r2SCAN+rVV10 gives SbAsSe₃ (Pnma) a magnetization M of 0.00 μB per atom.